First-principles data

According to r2SCAN, Cs3LaIn2S6 (Cm) has an average of the 6 shortest interatomic distances from the In site of 2.701 Å.

According to r2SCAN, InSbTe3 (P21/m) has an average of the 6 shortest interatomic distances from the In site of 3.084 Å.